According to DLPNO-CCSD(T)/CBS//B3LYP-D4 plus ωB97M-V/SMD solvation, the Si-Si bond-breaking attack of OH⁻(aq) on the Si(OH)2F-SiH3 cluster model of silicon (plus 3 explicit H2O, etchant conc. 1 M, proceeding associatively) (remark: this method missed its lab check) has a free energy of activation ΔG_act (25 °C, max. rise from reactants or any prior minimum) of 51.2 kJ/mol and a log₁₀(k_TST/s⁻¹) per bond (25 °C, [etchant] = 1 M) of 3.8.
According to LC-ωPBE-D3(BJ)/SMD//B3LYP-D4, the oxidative attack of H2O2 on the In–P bond of the InCl2(H2O)–PH2 cluster model of InP in water (extra explicit H2O: 3, etchant: 1 mol/L, reaction type: multistep oxidation) (remark: this method missed its lab check; the metal has fewer neighbors than in many solids, so may react far more easily than its film; the metal may hold too few waters; ωB97M-V's barriers on metals are below measured ones) has a free energy of activation ΔG_act (25 °C, max. rise from reactants or any prior minimum) of 126.0 kJ/mol and a log₁₀(k_TST/s⁻¹) per bond (25 °C, [etchant] = 1 M) of -9.3.
According to ωB97M-V/C-PCM//B3LYP-D4, the oxidation by H2O2(aq) combined with H3O⁺ of the silicon-germanium bond in the Si(GeH3)(OH)2-GeH3 cluster used to model SiGe (1 mol dm⁻³ preassociated etchant, 3 further water molecules treated explicitly, oxidation in more than one elementary step) (remark: this method missed its lab check; ωB97M-V's barriers for Ge and SiGe are far above those from measured etch rates) has a free energy of activation ΔG_act (25 °C, max. rise from reactants or any prior minimum) of 69.1 kJ/mol and a log10(k_Eyring/s⁻¹) per bond at 25 °C with 1 mol/L pre-associated etchant of 0.7.
At the DLPNO-CCSD(T)/CBS//B3LYP-D4 plus ωB97M-V/SMD solvation level, hydrolysis of the Ge–Si bond in the SiGe cluster model GeH2(OH)-SiH3 by H2O in aqueous solution (extra explicit H2O: 3, medium: pure water, mechanism: direct with no adduct, not the lowest path found) (remark: this method missed its lab check; ωB97M-V's barriers for Ge and SiGe are far above those from measured etch rates) shows a free energy of activation ΔG_act (25 °C, max. rise from reactants or any prior minimum) of 183.7 kJ/mol.
At the ωB97M-V/SMD//B3LYP-D4 level, HF attack with Si–N bond breaking at the Si(NH2)2-NH site of a Si(NH2)2NH(SiH2NH)3 ring cluster representing silicon nitride in aqueous medium (plus 3 explicit H2O, etchant conc. 1 M, proceeding associatively) (remark: this method missed its lab check; probably overstates the barrier, as another protonated group would leave first; ωB97M-V's Si-N barriers are far below those from measured etch rates) shows a free energy of activation ΔG_act (25 °C, max. rise from reactants or any prior minimum) of 62.3 kJ/mol and a log₁₀(k_TST/s⁻¹) per bond (25 °C, [etchant] = 1 M) of 1.9.
At the PBE0-D3(BJ)/SMD//B3LYP-D4 level, the aqueous cleavage of the Si-Si bond of Si(SiH3)F2-SiH3 (a cluster model of silicon) by water (helped by HF) (3 further explicit waters, etchant at 1 mol/L, an alternative to the lowest path found, associative path) (remark: this method missed its lab check) shows a free energy of activation ΔG_act (25 °C, max. rise from reactants or any prior minimum) of 99.3 kJ/mol.
At the ωB97M-V/SMD//B3LYP-D4 level, the aqueous cleavage of the Si-H bond of Si(SiH3)(PH2)(OH)-H (a cluster model of silicon with phosphorus) by F⁻ (explicit solvation by 3 further H2O, 1 mol dm⁻³ etchant, associative mechanism as an alternative to the lowest route found) (remark: this method missed its lab check) shows a free energy of activation ΔG_act (25 °C, max. rise from reactants or any prior minimum) of 88.1 kJ/mol.
At the PBE0-D3(BJ)/SMD//B3LYP-D4 level, the oxidative attack of H2O2 on the Ga–P bond of the GaCl2(H2O)–PH2 cluster model of GaP in water (alternative path (not the lowest found) via multi-step oxidation, 3 extra explicit waters, 1 M etchant) (remark: this method missed its lab check; the metal has fewer neighbors than in many solids, so may react far more easily than its film; the metal may hold too few waters; ωB97M-V's barriers on metals are below measured ones) shows a free energy of activation ΔG_act (25 °C, max. rise from reactants or any prior minimum) of 82.5 kJ/mol.
According to ωB97M-V/C-PCM//B3LYP-D4, the aqueous cleavage of the Si-O bond of Si(CH3)3-OSiH3 (a cluster model of a low-k organosilicate) by NH2OH (by its O) (plus 3 explicit H2O, etchant conc. 1 M, proceeding associatively) (remark: this method missed its lab check) has a free energy of activation ΔG_act (25 °C, max. rise from reactants or any prior minimum) of 131.9 kJ/mol and a log₁₀(k_TST/s⁻¹) per bond (25 °C, [etchant] = 1 M) of -10.3.
According to ωB97M-V/C-PCM//B3LYP-D4, the Ge-Ge bond-breaking step in germanium etching by aqueous F⁻ (cluster model GeH(OH)2-GeH3) (explicit solvation by 3 further H2O, 1 mol dm⁻³ etchant, associative mechanism as an alternative to the lowest route found) (remark: this method missed its lab check; ωB97M-V's barriers for Ge and SiGe are far above those from measured etch rates) has a free energy of activation ΔG_act (25 °C, max. rise from reactants or any prior minimum) of 108.3 kJ/mol.
According to ωB97M-V/C-PCM//B3LYP-D4, the aqueous cleavage of the Si-N bond of Si(NHSiH3)2F-NHSiH3 (a cluster model of silicon nitride) by water (helped by HF) (3 further explicit waters, etchant at 1 mol/L, associative path) (remark: this method missed its lab check; ωB97M-V's Si-N barriers are far below those from measured etch rates) has an effective activation Gibbs energy at 25 °C (maximum rise above the lowest preceding minimum, reactants and off-path minima included) of 68.9 kJ/mol and a log₁₀(k_TST/s⁻¹) per bond (25 °C, [etchant] = 1 M) of 0.7.
At the ωB97M-V/SMD//B3LYP-D4 level, the aqueous reaction in which ethaneperoxoic acid oxidizes SiHF2-H at its Si–H bond (extra explicit H2O: 3, etchant: 1 mol/L, reaction type: multistep oxidation) (remark: this method missed its lab check) shows a free energy of activation ΔG_act (25 °C, max. rise from reactants or any prior minimum) of 79.0 kJ/mol, a log₁₀(k_TST/s⁻¹) per bond (25 °C, [etchant] = 1 M) of -1.0 and a base-10 logarithm of the second-order rate constant per bond in L/(mol·s) from the Eyring equation at 25 °C and infinite dilution of -1.0.
According to ωB97M-V/SMD//B3LYP-D4, the splitting of the silicon model compound Si(SiH3)2(OH)-SiH3 at the Si-Si bond by HF in water (plus 3 explicit H2O, etchant conc. 1 M, proceeding associatively) (remark: this method missed its lab check) has a free energy of activation ΔG_act (25 °C, max. rise from reactants or any prior minimum) of 93.2 kJ/mol, a log₁₀(k_TST/s⁻¹) per bond (25 °C, [etchant] = 1 M) of -3.5 and a base-10 logarithm of the second-order rate constant per bond in L/(mol·s) from the Eyring equation at 25 °C and infinite dilution of -3.5.
According to r²SCAN-D4/SMD//B3LYP-D4, the reaction of the HF2⁻ anion with Si(OH)3–OSiF3 (model compound for SiO2) that cleaves the Si–O linkage in water (plus 3 explicit H2O, etchant conc. 1 M, proceeding associatively) (remark: this method missed its lab check) has a free energy of activation ΔG_act (25 °C, max. rise from reactants or any prior minimum) of 26.5 kJ/mol and a log₁₀(k_TST/s⁻¹) per bond (25 °C, [etchant] = 1 M) of 8.1.
According to PBE0-D3(BJ)/SMD//B3LYP-D4, the aqueous cleavage of the Si-N bond of Si(OH)2-NH in the ring Si(OH)2NH(SiH2NH) (a cluster model of silicon nitride) by HF with H3O⁺ (associative mechanism, 3 additional explicit waters, preformed etchant complex at 1 mol/L) (remark: this method missed its lab check; ωB97M-V's Si-N barriers are far below those from measured etch rates) has an effective activation Gibbs energy at 25 °C (maximum rise above the lowest preceding minimum, reactants and off-path minima included) of 12.3 kJ/mol and a log10(k_Eyring/s⁻¹) per bond at 25 °C with 1 mol/L pre-associated etchant of 10.6.
According to r²SCAN-D4/SMD//B3LYP-D4, hydrolysis of the Ga–O bond in the Ga2O3 cluster model GaF2(H2O)-OGa(OH)2(H2O) by H2O in aqueous solution (hydrolyzed in pure water, 3 more waters included explicitly) (remark: this method missed its lab check; the metal has fewer neighbors than in many solids, so may react far more easily than its film; the metal may hold too few waters; ωB97M-V's barriers on metals are below measured ones; forms with a further bridge, which can be much lower, were left out) has a free energy of activation ΔG_act (25 °C, max. rise from reactants or any prior minimum) of 35.4 kJ/mol and a per-bond log10 TST rate (rate in s⁻¹) in water alone at T = 25 °C of 6.6.
At the ωB97M-V/C-PCM//B3LYP-D4 level, the SiH2F-H + H2O2 reaction (Si–H oxidation, aqueous) (alternative path (not the lowest found) via multi-step oxidation, 3 extra explicit waters, 1 M etchant) (remark: this method missed its lab check; rough, as a constrained structure stands in for a saddle) shows a free energy of activation ΔG_act (25 °C, max. rise from reactants or any prior minimum) of 108.1 kJ/mol.
According to r²SCAN-D4/SMD//B3LYP-D4, the aqueous cleavage of the Si-O bond of Si(OH)2-O in the ring Si(OH)2O(SiH2O)4 (a cluster model of SiO2) by water (helped by H3PO4) (explicit solvation by 3 further H2O, 1 mol/L etchant, second pathway other than the lowest identified, proceeding associatively) (remark: this method missed its lab check) has a free energy of activation ΔG_act (25 °C, max. rise from reactants or any prior minimum) of 85.1 kJ/mol.
According to PBE0-D3(BJ)/SMD//B3LYP-D4, aqueous silicon–hydrogen bond oxidation in the Si(GeH3)3–H cluster model of SiGe with HO2⁻ as the oxidizing agent (extra explicit H2O: 3, etchant: 1 mol/L, reaction type: multistep oxidation) (remark: this method missed its lab check) has a free energy of activation ΔG_act (25 °C, max. rise from reactants or any prior minimum) of 79.2 kJ/mol and a log₁₀(k_TST/s⁻¹) per bond (25 °C, [etchant] = 1 M) of -1.1.
At the LC-ωPBE-D3(BJ)/SMD//B3LYP-D4 level, the aqueous oxidation of the Si-Ge bond of SiH2(GeH3)-GeH3 (a cluster model of SiGe) by peracetic acid with HF (concerted oxidation pathway, 3 extra explicit waters, 1 mol L⁻¹ pre-associated etchant) (remark: this method missed its lab check; ωB97M-V's barriers for Ge and SiGe are far above those from measured etch rates) shows a free energy of activation ΔG_act (25 °C, max. rise from reactants or any prior minimum) of 136.2 kJ/mol and a log10(k_Eyring/s⁻¹) per bond at 25 °C with 1 mol/L pre-associated etchant of -11.1.
According to DLPNO-CCSD(T)/CBS//B3LYP-D4 plus ωB97M-V/SMD solvation, the breaking of the silicon–silicon bond in SiH(SiH3)2-SiH3 (a molecular model of silicon) by HF together with HCl in water (direct mechanism with no adduct intermediate, 3 additional explicit waters, preformed etchant complex at 1 mol/L) (remark: this method missed its lab check) has a free energy of activation ΔG_act (25 °C, max. rise from reactants or any prior minimum) of 138.3 kJ/mol and a log10(k_Eyring/s⁻¹) per bond at 25 °C with 1 mol/L pre-associated etchant of -11.4.
At the r²SCAN-D4/SMD//B3LYP-D4 level, the aqueous cleavage of the Hf-N bond of Hf(NH2)3-NHHf(NH2)3 (a cluster model of a nitrogen-rich nitride of Hf) by HF with H3O⁺ (microsolvated by 3 additional H2O, c(preassociated etchant) = 1 mol/L, entering ligand first adds to the metal center) (remark: this method missed its lab check; the metal has fewer neighbors than in many solids, so may react far more easily than its film; the metal may hold too few waters; ωB97M-V's barriers on metals are below measured ones; forms with a further bridge, which can be much lower, were left out) shows a free energy of activation ΔG_act (25 °C, max. rise from reactants or any prior minimum) of 38.1 kJ/mol and a log10(k_Eyring/s⁻¹) per bond at 25 °C with 1 mol/L pre-associated etchant of 6.1.
At the ωB97M-V/C-PCM//B3LYP-D4 level, the aqueous oxidation of the Si-Si bond of SiHF-Si on an edge of a ten-atom cage cut from silicon and capped with H, as on a (100) face (a cluster model of silicon) by peracetic acid (3 further explicit waters, etchant at 1 mol/L, multistep oxidation) (remark: this method missed its lab check; a structure keeps a stray imaginary mode) shows a free energy of activation ΔG_act (25 °C, max. rise from reactants or any prior minimum) of 86.8 kJ/mol and a log₁₀(k_TST/s⁻¹) per bond (25 °C, [etchant] = 1 M) of -2.4.
According to PBE0-D3(BJ)/SMD//B3LYP-D4, H3O⁺-mediated Si–N hydrolysis in the SiN_x cluster model Si(NH2)(OH)2-N(SiH3)2 in aqueous acid (plus 3 explicit H2O, etchant conc. 1 M, proceeding associatively) (remark: this method missed its lab check; ωB97M-V's Si-N barriers are far below those from measured etch rates) has a free energy of activation ΔG_act (25 °C, max. rise from reactants or any prior minimum) of 37.6 kJ/mol and a log₁₀(k_TST/s⁻¹) per bond (25 °C, [etchant] = 1 M) of 6.2.